First-principles data

sodium platinum hydride (Na2PtH4) in I4/mmm by PBEsol -> electron effective mass m* 0.55 m_0
theta-Al2O3 in C2/m, Ce substituting for Al (4-fold site), 1 in 12 by PET-OMat-S (machine-learned potential) -> ΔE_sub 1.71 eV
MgCd2PAs(11-20) slab in P3m1, 4.2 Å thick film by LDA -> VBM depth below vacuum 5.09 eV
D03 Fe3Si(110) slab, 5.9 Å thick film by PBE -> surface energy γ 2.20 J/m^2
niobium vanadium carbide (NbVC) in P21/m by SevenNet-0 (machine-learned potential) -> E_f -0.41 eV/atom
BaSr4O5 in Immm, (010) surface, 7.8 Å film by PBEsol -> surface energy γ 0.51 J/m^2
AlGa3N2As2 in Fmm2 by PBEsol -> crystallographic density Dx 5.299 g cm⁻³, average distance from each atom to its closest neighbor 2.100 Å, unit cell dimension a 7.129 Å, unit-cell parameter b 7.183 Å, c-axis length 10.13 Å, mean Ga–neighbor distance (2 nearest neighbors) 2.069 Å
AgP2VSe6 in C2, sheet, 1 layer by r2SCAN+D3(BJ) -> average distance from each atom to its closest neighbor 2.296 Å, out-of-plane distance between the outermost atoms 3.474 Å, unit cell dimension a 6.313 Å, unit-cell parameter b 11.05 Å
intermetallic MgAg2La(110) slab in Fm-3m, 5.0 Å thick film by revPBE -> N(E) within ~0.2 eV of EF 0.837 states/eV per atom
ZrTiCl8 in P2 by PBE+D2 (remark: doubtful: it includes the strain energy of another functional's geometry) -> energy of mixing ΔE_mix (reference states: TiCl4 and ZrCl4, both in space group P2/c) 1.758 meV/atom
Sn5GeS3Se3, nanosheet by PBEsol -> computed VBM–CBM gap 0.97 eV
magnesium tin bromide (MgSn2Br6) in P-31m by PET-OMAD-S (machine-learned potential) -> isotropic shear modulus μ (Hill approximation) 11.01 GPa, E_VRH 29.65 GPa, C11 43.09 GPa, C12 24.83 GPa, C13 27.78 GPa, C33 42.76 GPa
Ag2Cr3Se5STe in P31m by rev-vdW-DF2 (remark: doubtful: it includes the strain energy of another functional's geometry) -> energy of mixing ΔE_mix (reference states: Ag2Cr3S6Te and Ag2Cr3Se6Te, both in space group P-62m) -1.048 meV/atom
brookite TiO2(010) slab, 4.6 Å thick film by PBEsol -> VBM depth below vacuum 8.09 eV [lab value: TiO2 (phase not stated): ionisation energy 7.3 eV]
intermetallic CaBi2(001) slab in Cmcm, 4.5 Å thick film by r2SCAN -> surface energy γ 0.47 J/m^2
BaTeO3(001) slab in P21/m, 20.3 Å thick film by PBEsol -> surface energy γ 0.19 J/m^2